Simulation summary

harmonic transition-state theory on RPBE//rev-vdW-DF2 gives the transfer of one hydrogen atom from SiH<sub>3</sub>CH<sub>3</sub>* to the surface, leaving SiH<sub>2</sub>CH<sub>3</sub>*, on CoSi(100) (Co/Si-terminated, 6.8 preadsorbed CH<sub>3</sub>/nm²) (surface cell area 1.17 nm²) (remark: the layer rearranges into a higher form than its reference, and a lower one may exist; the reactant is unbound in this method, so this means little) a log10(k<sub>f</sub>/s⁻¹) at 200 °C of 12.0, a log10(k<sub>f</sub>/s⁻¹) at 300 °C of 12.3 and a log10(k<sub>f</sub>/s⁻¹) at 400 °C of 12.6.
r2SCAN predicts that F occupying the oxygen site in amorphous 2:3:1 In-Ga-Zn oxide (fourfold-coordinated O site, originally 1.91 Å from Ga, 1.95 and 1.98 Å from two Zn, 2.20 Å from In) (remark: a learned potential made the glass; not checked against measurements; one site in one model; a lower form of another sort isn't counted) has a Fermi level, counted upwards from the conduction band minimum, at which the ion takes two electrons and parts into a neutral O vacancy and a distant ion (charge +1) of 0.47 eV.
HSE06 predicts that lead substituting for yttrium in trigonal YOF (μ<sub>i</sub> = μ<sub>i</sub>(pure element) for every species) (remark: a hybrid suits this metal reservoir poorly; not checked against measurements) has a formation energy (E<sub>F</sub> = E<sub>g</sub>/2) of 7.40 eV, a thermodynamically stable charge state at E<sub>F</sub> = E<sub>VBM</sub> + E<sub>g</sub>/2 of -1 e, a defect formation energy at the valence band maximum (q = +1) of 6.04 eV and a defect formation energy at the valence band maximum (q = -1) of 10.72 eV.
r2SCAN+rVV10 gives a short-circuited TiN(111)/Hf<sub>0.5</sub>Zr<sub>0.5</sub>O<sub>2</sub>(001)/TiN(111) capacitor with a polar Pca2_1 film and Ti-terminated electrodes (8 cation planes thick, ordered alloy, rock-salt TiN strained to fit the film, abrupt single-domain model, polarization counted from cubic fluorite, polarized from bottom to top, with one added O atom between cation planes 5 and 6 from the bottom, one per 79 Å², neutral cell) (remark: not checked against measurements; the added atom left the layer that it was put in; the film became distorted at an interface) an added-O formation energy with O<sub>2</sub> at 0 K as reference, no corrections of -4.93 eV, a number of electrons donated by the defect to the bottom electrode's own atoms (Bader analysis) of -0.03, a net electrons gained by the top electrode's host atoms from the defect (QTAIM) of 0.03 and a Bader charge of the added O of -1.29 e.
HSE06 gives hydrogen interstitial near the heterointerface of an amorphous Al<sub>2</sub>O<sub>3</sub> film on amorphous SiO<sub>2</sub> (4.7 Å from interface 1 in a-SiO<sub>2</sub>, bonded to 1 O for q = +1 and to 1 Si for q = -1) (remark: one site in one model; the H stays a proton, with its electrons on the stack's own atoms) a net spin moment, q = 0 of 1 μ_B, a H–O bond length, the shortest bond of the H atom, in charge state 0 of 0.961 Å, a q<sub>IAO</sub>(H), charge state 0 of 0.41 e and a maximum Hirshfeld spin moment on a single atom (Si), charge state 0 of 0.69 μ_B.
PBEsol predicts that the band of the bend of NH bonded to three Ta (the 3rd highest in wavenumber of 3 such; 11 modes per cell) on θ-TaN(0001), with a full layer of NH in the places of the next N (cell area 0.9 nm²) (remark: such values missed their lab check in r2SCAN+rVV10; an idealized termination) has an intensity-weighted average harmonic wavenumber of 608 cm⁻¹.
r2SCAN + T-matrix predicts that platinum substituting for gallium in GaInZnO<sub>4</sub> in R3m (ordered cell, neutral defect with 1 unpaired spin) (remark: not checked against measurements; leaves out scattering by the defect's spin or reorientation; the real, disordered material conducts heat much less well) has a ν<sub>res</sub>, lowest resonant scattering frequency of phonons, sharp or broad, from phase shifts of 1.7 THz.
r2SCAN on r2SCAN+rVV10 geometries predicts that the adsorbed product of the step O-Zr(NEtMe)3* + H2O → O-Zr(NEtMe)2(OH)* + HNEtMe (earlier: Zr(NEtMe)4 binds at O-H and loses NEtMe as HNEtMe) on hydroxylated (0001) surface of hexagonal La<sub>2</sub>O<sub>3</sub> with 10.0 OH groups per nm² (adsorbed at a surface density of 0.83 × 10¹⁴ per cm²) (remark: one of several forms of this termination; the surface is metastable, as it has a lower form; the product may have lower forms) has an E<sub>vac</sub>(with adsorbate) − E<sub>vac</sub>(without adsorbate) of 0.54 eV.
r2SCAN+rVV10//rev-vdW-DF2 predicts that the reaction Zn(C2H5)2* → Zn(C2H5)* + C2H5* on Ir(111) precovered with 2.5 Me-amd per nm² (1.61 nm² cell, Me-amd: N,N'-dimethylacetamidinate) (remark: the same calculation in rev-vdW-DF2 missed its lab check on clean surfaces' barriers; an adsorbed state may be short-lived; the saddle is mainly another motion than the bond's breaking) has an activation barrier relative to the adsorbed reactant of 0.04 eV.
r2SCAN predicts that interstitial nitrogen next to an aluminum monovacancy in VAl<sub>3</sub> in I4/mmm (Al vacancy on the 4d site, D0_22 structure) (remark: not checked against measurements) has a defect formation energy relative to the lowest-energy N site at the Al-rich limit where a native defect becomes spontaneous of 2.20 eV, a defect formation energy relative to the lowest-energy N site at the V-rich limit where a native defect becomes spontaneous of 0.58 eV and a ΔE<sub>f</sub> relative to the most stable N site (midpoint chemical potentials) of 0.99 eV.
PBEsol + harmonic transition-state theory on rescaled r2SCAN geometries and vibrations gives diffusion of interstitial oxygen in Ti<sub>3</sub>SiC<sub>2</sub> in P6<sub>3</sub>/mmc (ground state O_C with the C atom pushed out, fast direction lying in (001), p(O<sub>2</sub>) = 1 bar, infinite dilution, compound formation suppressed) (remark: not checked against measurements; the lowest interstitial has a host atom off its site, which may take a high barrier to reach; reaching this path from the most stable site may cost more; beyond the dilute limit, so only a formal value) a log10 P (permeability in atoms/m/s, T = 100 °C) of 35.6, a log10 P (permeability in atoms/m/s, T = 400 °C) of 27.6 and a log10 P (permeability in atoms/m/s, T = 800 °C) of 24.0.
r2SCAN + harmonic transition-state theory predicts that P migration by the interstitial mechanism in TiSi in Pnma (in the fastest direction, along [010], under 1 bar each of PH3 and H2, as if the solution stayed dilute and no compound formed) (remark: not checked against measurements) has a log10 P (permeability in atoms/m/s, T = 100 °C) of -37.4, a log10 P (permeability in atoms/m/s, T = 400 °C) of -10.7 and a log10 P (permeability in atoms/m/s, T = 800 °C) of 1.8.
r2SCAN+rVV10 predicts that the band of the antisymmetric deformation of CH3 bonded to Al (mixed with the antisymmetric deformation of CH3 bonded to Al and Mo; 2 modes per cell) at the reacting site after the step AlMe3 → AlMe2* + Me* on clean (110) surface of molybdenum (cell area 1.1 nm²) (remark: the product may have lower forms) has a participation of the named motion in the band of 74 %.
r2SCAN predicts that solute Zn atoms in WC in P-6m2 (chemical-potential range limited by precipitation of the pure elements or by vacancies forming spontaneously, without other compounds as competing phases) (remark: not checked against measurements) has an equilibrium interstitial diffusion activation energy Q in the W-rich limit, measured from its lowest-energy site of 5.72 eV and an equilibrium interstitial diffusion activation energy Q in the C-rich limit, measured from its lowest-energy site of 6.19 eV.
HSE06//r2SCAN+rVV10 predicts that the removal of one surface atom as SiI(g) on I adsorbed on clean Si(111)-2×2 (adatom and rest-atom structure), 3.9 atoms/nm² (1.53 nm² surface cell) (remark: not checked against measurements; a rebuilt layer, which a real surface needn't reach; an upper bound) has a lowest removal energy found among the sites, with any ligands supplied by the surface of 4.51 eV.
rev-vdW-DF2 predicts that adsorbed atomic H on Si-terminated NbSi<sub>2</sub>(10-12) precovered with 13.7 × 10¹⁴ O atoms/cm² (surface cell area 1.53 nm²) (remark: the surface itself rearranges; the layer rearranges into a lower form than its reference; may include a further rebuilding of the surface) has a net adsorbate charge (Bader partitioning of the electron density) of -0.58 e, a work-function difference between the surface with and without the adsorbate of 0.00 eV and a highest harmonic wavenumber of the adsorbate of 1554 cm⁻¹.
transition-state theory with Eckart tunneling on CCSD(T)//ωB97X-D3(BJ) gives the vapor-phase abstraction reaction of IrH(CO)<sub>4</sub> with chlorine atoms producing Ir(CO)<sub>4</sub> and HCl (remark: not checked against measurements; in ωB97M-V at 300 °C it's limited by collisions, so only an upper bound; overstated, as the saddle lies below the reactants; strong spin-orbit coupling is left out; its basis overbinds saddles with such heavy atoms, so the barrier is probably too low) a common logarithm of the high-pressure limiting rate coefficient in cm³ molecule⁻¹ s⁻¹ at 100 °C of -9.4, a common logarithm of the high-pressure limiting rate coefficient in cm³ molecule⁻¹ s⁻¹ at 200 °C of -9.4, a common logarithm of the high-pressure limiting rate coefficient in cm³ molecule⁻¹ s⁻¹ at 300 °C of -9.4 and a common logarithm of the high-pressure limiting rate coefficient in cm³ molecule⁻¹ s⁻¹ at 400 °C of -9.4.
LAK on r2SCAN geometries predicts that a Ga atom (bonded to 4 O; 3.55 Å from the defect) (the lower in coupling of 2 such) at interstitial H (charge +1; as a hydroxyl; nearest metals Zn at 2.4 Å, Ga at 2.4 Å, Zn at 2.4 Å, Ga at 2.6 Å and Zn at 3.0 Å) in amorphous GaZnO_x (Ga/Zn = 1/1) (remark: such values missed their lab check; a learned potential made the glass) has a ⁷¹Ga quadrupolar coupling constant C_Q of -8.9 MHz.
optB88-vdW//rev-vdW-DF2 gives cyclo[C(CH<sub>2</sub>CH<sub>3</sub>)CH<sub>2</sub>CH<sub>2</sub>CH<sub>2</sub>CH]_ads → cyclo[C(CH<sub>2</sub>CH<sub>3</sub>)CH<sub>2</sub>CH<sub>2</sub>CHCH]_ads + H_ads at the rhodium (100) surface (remark: not checked against measurements) a ΔE<sub>rxn</sub> (species adsorbed separately) of -0.34 eV.
r2SCAN gives hafnium substituting for silicon next to interstitial potassium in alpha-quartz SiO<sub>2</sub> (charge state +1) (remark: such values missed their lab check) a defect-induced change in the 1s binding energy of one oxygen atom 1.0 Å from the center of the defect (initial-state model, relative to the perfect crystal) of 0.64 eV, a defect-induced change in the 2p binding energy of one silicon atom 2.4 Å from the center of the defect (initial-state model, relative to the perfect crystal) of 0.62 eV, a defect-induced change in the 1s binding energy of one oxygen atom 2.7 Å from the center of the defect (initial-state model, relative to the perfect crystal) of 0.35 eV, a defect-induced change in the 1s binding energy of one oxygen atom 2.9 Å from the center of the defect (initial-state model, relative to the perfect crystal) of 1.06 eV, a defect-induced change in the 1s binding energy of one oxygen atom 3.0 Å from the center of the defect (initial-state model, relative to the perfect crystal) of 0.99 eV and an initial-state O 1s core-level binding-energy shift relative to the perfect crystal, averaged over 2 atoms 3.1 Å from the defect center of 1.12 eV.
r2SCAN with HSE06 band edges gives tungsten substituting for silicon in HfSiO<sub>4</sub> in I4<sub>1</sub>/amd a zero-phonon line for electron capture in charge state +2 of 3.86 eV, a relaxation energy E<sub>rel</sub> (electron capture, initial charge +2) of 1.28 eV, an average phonon energy for electron capture in charge state +2 of 84 meV, a lower bound on the HR factor for electron capture at charge +2 of 15.2, a classical electron capture barrier ΔE<sub>b</sub> (initial charge +2) of 1.31 eV and a photoluminescence linewidth at 300 K for recombination of a conduction-band electron with the defect in charge state +2 of 0.80 eV.
r2SCAN predicts that an unsupported (110) film with a thickness of 1.82 nm, made of TiSi<sub>2</sub> in Cmcm (atomic layers: 32, termination: Si on both faces, as-cut spacing to next Si layer: 0.40 Å, temperature: 300 K, transport direction: [001], projection: atomic spheres) has a G<sub>layer</sub>/G<sub>total</sub> (ballistic, layer 13 from the top, Si) of 0.5 %, a G<sub>layer</sub>/G<sub>total</sub> (ballistic, layer 14 from the top, Si) of 0.5 %, a G<sub>layer</sub>/G<sub>total</sub> (ballistic, layer 15 from the top, Si) of 0.7 % and a G<sub>layer</sub>/G<sub>total</sub> (ballistic, layer 16 from the top, Ti) of 6.1 %.
HSE06 (relaxed in HSE06) gives self-trapped holes (a peroxide at charge +2) in amorphous Ga-Zn oxide (Ga:Zn = 2:1) (on atoms up to a few Å from a valence-band-edge O atom initially bound to Ga at 1.82 Å and to Zn at 1.85 and 1.91 Å) (remark: a learned potential made the glass; not checked against measurements, and a related check on crystals missed; one site in one model) a (2+/0) level's depth below the conduction band minimum of 2.37 eV, a (2+/+) level's depth below the conduction band minimum of 2.02 eV, a (+/0) level's depth below the conduction band minimum of 2.73 eV, a (2+/0) level relative to the valence band maximum of 0.86 eV, a (2+/+) level relative to the valence band maximum of 1.22 eV and a (+/0) level relative to the valence band maximum of 0.50 eV.
PBEsol on HSE06 geometries predicts that sulfur substituting for phosphorus next to a phosphorus monovacancy in zinc blende InP in F-43m (charge +1, spin 1/2, about C1 symmetry, nucleus: In with 4 P at 2.55 to 2.56 Å, 4.23 Å from the atom with the most spin) (remark: this charge is never the stable one) has a spin density integrated over the atom's Voronoi cell of 0.018 electrons.